First-principles data

| Compound | Case | Theory | Remark | Mean H-O ICOHP for added hydrogen bonded to 1 O [eV] | Mean H-O bond order (ICOBI) for added H bonded to 1 O |
|---|---|---|---|---|---|
| hexagonal La2O3(0001), originally bare, with an adsorbed HCl density of 0.8 nm⁻² | surface unit cell of 1.20 nm² | r²SCAN+rVV10 | from a provisional projection | -9.30 | 0.79 |
| initially bare tetragonal SrTiO3(001), TiO2-ended, after adsorbing 9.9 HF per nm² | 1.21 nm² cell | r²SCAN+rVV10 | a rebuilt layer, which a real surface needn't reach; from a provisional projection | -8.88 | 0.70 |